Computed values

ordered GaSe0.5S0.5 [P3m1] (-4.5% (0001) biaxial strain, out-of-plane dimension fixed) was studied in PBE+D3(BJ), where its calculated direct band gap equals 2.061 eV.
Within DFT (PBE), α-Mg ((0001)-plane biaxial strain: +1%) is found to have a D(E) averaged from about 0.2 eV below to about 0.2 eV above E_F of 0.411 states/eV per atom, a mean carrier speed at the Fermi energy of 10.24 10⁵ m/s, a ΔE vs. the undeformed cell of 0.868 meV per atom and an average of the two in-plane principal stresses (tension taken as positive) of 0.698 GPa.